Calculated properties

compound; symmetry; case; functional; remark; mean electronic dielectric constant ε∞; orientationally averaged refractive index in the long-wavelength limit
monoclinic ordered Cs1.5Rb0.5LiP; Pm, monoclinic; +1.5% uniaxial strain along [100]; PBEsol; doubtful; 6.466; 2.543